DFT results

According to DD-PBE0 on HSE06 geometries, Pd_C in carbon (space group Fd-3m, no. 227) (charge 0, spin 1, about C3v symmetry, nucleus: C with 4 C at 1.51 to 1.56 Å and 1 Pd at 2.49 Å, 2.49 Å from the atom with the most spin, mean of 3 alike) has an isotropic ¹³C hyperfine coupling a of -6.31 MHz, an axial ¹³C hyperfine coupling b (A∥ = a + 2b) of 0.40 MHz and a net spin on the atom (in its Voronoi cell) of -0.003 electrons.
At the r2SCAN on HSE06 geometries level, vanadium (V, which isn't a vacancy) on Si's site next to interstitial C in 4H-SiC (space group P63mc) (4H polytype, charge +2, spin 1/2, on the quasi-cubic site of Si, about Cs symmetry, nucleus: C with 3 Si at 1.86 to 1.91 Å and 1 V at 1.89 Å, 1.89 Å from the atom with the most spin, mean of 2 alike) (remark: in a test radical the isotropic part was over 25% off the all-electron value) shows an isotropic ¹³C hyperfine coupling a of 1.85 MHz and an axial ¹³C hyperfine coupling b (A∥ = a + 2b) of 5.08 MHz.